Calculations on Na2CdSnSe4 (I-4) with LDA yield a hole mass (harmonic mean over directions) of 0.447 m_e.
With PBEsol, we obtain for BeAl$_{2}$TeSe$_{3}$ (P1, No. 1) (remark: doubtful) a hole mass (harmonic mean over directions) of 0.360 m_e.